[HSE06] chalcophanite (ZnMn3O7·3H2O): theoretical least direct gap = 3.69 eV
[r2SCAN shifted to the HSE06 gap] PbGaF5 (I4/m): refractive index at 589 nm (across c) = 1.66, refractive index at 589 nm (along c) = 1.67
[r2SCAN+U+rVV10] RbCu2ZrCl8 (P-1): volume = 26.4 Å³/atom
[r2SCAN] TiRhCuIn (F-43m): mean Bader basin volume (Ti) = 10.3 Å³, mean Bader basin volume (Rh) = 20.3 Å³, mean Bader basin volume (Cu) = 14.3 Å³, mean Bader basin volume (In) = 16.4 Å³